Simulation summary

* alpha-strontium cyanamide, Li substitutional on Sr: r2SCAN with HSE06 band edges (remark: further charges may be stable) (0/−1) charge transition level above the VBM 1.35 eV, (0/−1) charge transition level below the CBM 3.48 eV
* ordered Sb2Se2.625S0.375 (P-1, No. 2), vacant Se site, Wyckoff 2i, at 0.39 0.7 0.71 in direct coordinates: r2SCAN+rVV10 with HSE06 band edges (remark: further charges may be stable) (+2/0) charge transition level above the VBM 0.80 eV, (+2/0) charge transition level below the CBM 0.67 eV
* Cu2InAlTe4 (I-4), Cu on In's site: r2SCAN+rVV10 with HSE06 band edges (0/−1) charge transition level above the VBM 0.15 eV, (0/−1) charge transition level below the CBM 1.40 eV, (−1/−2) charge transition level above the VBM 0.50 eV, (−1/−2) charge transition level below the CBM 1.05 eV
* HfCu2Se3 (C2/m, No. 12), As substitutional on Se, 4i site at (0.25, 0, 0.22), under the growth conditions most favorable for the defect: r2SCAN with HSE06 band edges defect formation energy at mid-gap 0.66 eV
* LiNiCl4 (P-1): HSE06 hybrid DFT theoretical E_g (monolayer) 1.58 eV
* cubic hafnium oxide (Fm-3m, No. 225), (111) facet, outermost layer O, subsurface Hf: r2SCAN meta-GGA surface relaxation Δz of the outer O atoms (relative to the slab center, outward positive) 0.01 Å
* monoclinic zirconia, C substitutional on Zr: DD-RSH-CAM zero-phonon line energy E_ZPL for capture of an electron by the defect with charge +1 4.64 eV, relaxation energy E_rel (electron capture, initial charge +1) 1.48 eV, mean phonon energy of the q → q − 1 electron-capture transition with q = +1 62 meV, lower bound on the Huang–Rhys factor S for electron capture in charge state +1 24.0, classical energy barrier to non-radiative electron capture by the defect in charge state +1 1.69 eV, E_em (radiative e⁻ capture, initial charge +1) 3.16 eV
* Hg2Cd3SeS4 (I-4m2), S vacancy, site 4f at 0 0.5 0.65: r2SCAN+rVV10 with HSE06 band edges (remark: further charges may be stable) (+2/0) charge transition level above the VBM 0.45 eV, (+2/0) charge transition level below the CBM 0.59 eV
* NbVO5 (Pnma), (100) surface, ending in O over V, from the bulk band edges: HSE06 hybrid DFT E_vac − E_CBM 6.11 eV
* ZrGeF6 (P2/c, No. 13): r2SCAN+rVV10 layer thickness between outermost atomic planes 4.13 Å, bulk layer spacing d 5.19 Å, d_min (interlayer, atom to atom) 2.85 Å
* Mg3Cs4H10 (Cmce, No. 64), Ba substitutional on Cs, 8f site at (0, 0.05, 0.36), in equilibrium with the host's decomposition products: r2SCAN with HSE06 band edges (remark: further charges may be stable) defect formation energy at the valence band maximum (q = +1) -2.56 eV
* La2O3 (lanthanum oxide), diffusion of interstitial Au, hexagonal, q = +1: r2SCAN meta-GGA (remark: this method missed its lab check) (0 0 1) in-plane migration barrier 0.48 eV